Calculated properties

| compound | symmetry | case | theory | remark | result |
|---|---|---|---|---|---|
| AlAsSeZn | P-3m1 | - | DFT-HSE06 | - | complexity factor of the holes in HSE06 2.7; hole mass in HSE06, in the lightest direction 0.29 mₑ; least vertical distance from the holes' band to the next, near its edge, in HSE06 0.20 eV; assured complexity factor of the holes in HSE06 2.7; assured density-of-states mass of the holes in HSE06 0.83 mₑ |
| AlC₃NSi₃ | R3m | - | DFT-HSE06 | - | complexity factor of the holes in HSE06 3.2; hole mass in HSE06, in the lightest direction 0.81 mₑ; least vertical distance from the holes' band to the next, near its edge, in HSE06 0.01 eV; assured complexity factor of the holes in HSE06 3.2; assured density-of-states mass of the holes in HSE06 2.63 mₑ |
| AlPSi | P3m1 | - | DFT-HSE06 | - | complexity factor of the holes in HSE06 1.8; hole mass in HSE06, in the lightest direction 0.49 mₑ; least vertical distance from the holes' band to the next, near its edge, in HSE06 0.03 eV; assured complexity factor of the holes in HSE06 1.8; assured density-of-states mass of the holes in HSE06 1.08 mₑ |
| AgCs | Fm-3m | - | DFT-HSE06 | - | complexity factor of the holes in HSE06 8.4; hole mass in HSE06, in the lightest direction 0.42 mₑ; hole mass in HSE06, in the heaviest direction 0.42 mₑ; assured complexity factor of the holes in HSE06 8.4; assured density-of-states mass of the holes in HSE06 1.75 mₑ |
| Ag8SF6 | R-3 | - | DFT-HSE06 | - | complexity factor of the holes in HSE06 3.0; hole mass in HSE06, in the lightest direction 1.56 mₑ; hole mass in HSE06, in the heaviest direction 1.66 mₑ; least vertical distance from the holes' band to the next, near its edge, in HSE06 0.33 eV; assured complexity factor of the holes in HSE06 2.7; assured density-of-states mass of the holes in HSE06 3.15 mₑ |
| InS | C2/m | - | DFT-HSE06 | - | complexity factor of the holes in HSE06 2.7; hole mass in HSE06, in the lightest direction 0.27 mₑ; hole mass in HSE06, in the heaviest direction 1.32 mₑ; least vertical distance from the holes' band to the next, near its edge, in HSE06 1.04 eV; assured complexity factor of the holes in HSE06 2.7; assured density-of-states mass of the holes in HSE06 0.98 mₑ |
| BeHgTe₂ | Pna2₁ | carriers: both | DFT-HSE06 | - | complexity factor of the holes in HSE06 0.9; assured complexity factor of the holes in HSE06 0.9; least vertical distance from the holes' band to the next, near its edge, in HSE06 0.07 eV; mean mass of the heavier carrier in HSE06 0.43 mₑ |
| HNZr | Pnma | - | DFT-HSE06 | - | complexity factor of the holes in HSE06 1.5; hole mass in HSE06, in the lightest direction 0.14 mₑ; hole mass in HSE06, in the heaviest direction 0.91 mₑ; least vertical distance from the holes' band to the next, near its edge, in HSE06 0.61 eV; assured complexity factor of the holes in HSE06 1.5; assured density-of-states mass of the holes in HSE06 0.41 mₑ |
| GeInS₃ | P-31m | - | DFT-HSE06 | - | complexity factor of the holes in HSE06 6.2; hole mass in HSE06, in the lightest direction 0.60 mₑ; hole mass in HSE06, in the heaviest direction 2.40 mₑ; least vertical distance from the holes' band to the next, near its edge, in HSE06 0.41 eV; assured complexity factor of the holes in HSE06 6.2; assured density-of-states mass of the holes in HSE06 4.01 mₑ |
| cubic zinc indium sulfide | - | - | DFT-HSE06 | - | complexity factor of the holes in HSE06 15.4; hole mass in HSE06, in the lightest direction 1.53 mₑ; hole mass in HSE06, in the heaviest direction 1.53 mₑ; least vertical distance from the holes' band to the next, near its edge, in HSE06 0.00 eV; assured complexity factor of the holes in HSE06 15.4; assured density-of-states mass of the holes in HSE06 9.44 mₑ |
| zirconium nitride fluoride | Pmmn | - | DFT-HSE06 | - | complexity factor of the holes in HSE06 3.2; hole mass in HSE06, in the lightest direction 0.40 mₑ; hole mass in HSE06, in the heaviest direction 36.44 mₑ; least vertical distance from the holes' band to the next, near its edge, in HSE06 1.17 eV; assured complexity factor of the holes in HSE06 2.5; assured density-of-states mass of the holes in HSE06 1.40 mₑ |
| CdCsSmTe₃ | Cmcm | - | DFT-HSE06 | without spin-orbit coupling | complexity factor of the holes in HSE06 1.8; hole mass in HSE06, in the lightest direction 0.21 mₑ; hole mass in HSE06, in the heaviest direction 1.90 mₑ; least vertical distance from the holes' band to the next, near its edge, in HSE06 0.07 eV; assured complexity factor of the holes in HSE06 1.8; assured density-of-states mass of the holes in HSE06 0.71 mₑ |
| Ca₄LiNaO₂Sb₂ | Pmm2 | - | DFT-HSE06 | - | complexity factor of the holes in HSE06 4.6; hole mass in HSE06, in the lightest direction 0.12 mₑ; least vertical distance from the holes' band to the next, near its edge, in HSE06 0.47 eV; assured complexity factor of the holes in HSE06 4.6; assured density-of-states mass of the holes in HSE06 0.80 mₑ; complexity factor of the electrons in HSE06 2.1 |
| ZnInPTe | R3m | carriers: both | DFT-HSE06 | - | complexity factor of the holes in HSE06 1.1; assured complexity factor of the holes in HSE06 1.1; least vertical distance from the holes' band to the next, near its edge, in HSE06 0.09 eV |
| AsInSeSi | R3m | - | DFT-HSE06 | - | complexity factor of the holes in HSE06 4.2; hole mass in HSE06, in the lightest direction 0.13 mₑ; hole mass in HSE06, in the heaviest direction 1.84 mₑ; least vertical distance from the holes' band to the next, near its edge, in HSE06 0.90 eV; assured complexity factor of the holes in HSE06 4.2; assured density-of-states mass of the holes in HSE06 0.88 mₑ |
| BC₈PSi₈ | P3m1 | - | DFT-HSE06 | - | complexity factor of the holes in HSE06 1.6; hole mass in HSE06, in the lightest direction 0.48 mₑ; least vertical distance from the holes' band to the next, near its edge, in HSE06 0.03 eV; assured complexity factor of the holes in HSE06 1.6; assured density-of-states mass of the holes in HSE06 1.00 mₑ |
| Ag₂S₃ | Fdd2 | - | DFT-HSE06 | - | complexity factor of the holes in HSE06 1.1; hole mass in HSE06, in the lightest direction 0.36 mₑ; hole mass in HSE06, in the heaviest direction 0.89 mₑ; least vertical distance from the holes' band to the next, near its edge, in HSE06 0.53 eV; assured complexity factor of the holes in HSE06 1.1; assured density-of-states mass of the holes in HSE06 0.63 mₑ |
| As₂GeSi | R3m | - | DFT-HSE06 | - | complexity factor of the holes in HSE06 1.7; hole mass in HSE06, in the lightest direction 0.11 mₑ; hole mass in HSE06, in the heaviest direction 0.73 mₑ; least vertical distance from the holes' band to the next, near its edge, in HSE06 0.91 eV; assured complexity factor of the holes in HSE06 1.7; assured density-of-states mass of the holes in HSE06 0.38 mₑ |
| Ge₃InTe | P6₃mc | - | DFT-HSE06 | - | complexity factor of the holes in HSE06 3.3; hole mass in HSE06, in the lightest direction 0.09 mₑ; hole mass in HSE06, in the heaviest direction 0.98 mₑ; least vertical distance from the holes' band to the next, near its edge, in HSE06 0.18 eV; assured complexity factor of the holes in HSE06 3.3; assured density-of-states mass of the holes in HSE06 0.51 mₑ |
| AsN₄Y₃ | R3m | - | DFT-HSE06 | - | complexity factor of the holes in HSE06 1.0; hole mass in HSE06, in the lightest direction 0.36 mₑ; hole mass in HSE06, in the heaviest direction 0.86 mₑ; least vertical distance from the holes' band to the next, near its edge, in HSE06 2.71 eV; assured complexity factor of the holes in HSE06 1.0; assured density-of-states mass of the holes in HSE06 0.59 mₑ |
| As₂Mg | I4₁22 | - | DFT-HSE06 | - | complexity factor of the holes in HSE06 1.1; hole mass in HSE06, in the lightest direction 0.23 mₑ; hole mass in HSE06, in the heaviest direction 0.70 mₑ; least vertical distance from the holes' band to the next, near its edge, in HSE06 0.50 eV; assured complexity factor of the holes in HSE06 1.1; assured density-of-states mass of the holes in HSE06 0.43 mₑ |
| CaGa2N2 | P-6m2 | - | DFT-HSE06 | - | complexity factor of the holes in HSE06 4.4; hole mass in HSE06, in the lightest direction 0.15 mₑ; hole mass in HSE06, in the heaviest direction 3.43 mₑ; least vertical distance from the holes' band to the next, near its edge, in HSE06 1.34 eV; assured complexity factor of the holes in HSE06 4.4; assured density-of-states mass of the holes in HSE06 1.12 mₑ |
| ZnIn2Te4 | I-4 | carriers: both | DFT-HSE06 | - | complexity factor of the holes in HSE06 0.9; assured complexity factor of the holes in HSE06 0.9; least vertical distance from the holes' band to the next, near its edge, in HSE06 0.05 eV; mean mass of the heavier carrier in HSE06 0.49 mₑ |
| Al₂N₄SnZn | Pc | - | DFT-HSE06 | - | complexity factor of the holes in HSE06 1.8; hole mass in HSE06, in the lightest direction 1.94 mₑ; hole mass in HSE06, in the heaviest direction 2.50 mₑ; least vertical distance from the holes' band to the next, near its edge, in HSE06 0.01 eV; assured complexity factor of the holes in HSE06 1.8; assured density-of-states mass of the holes in HSE06 3.20 mₑ |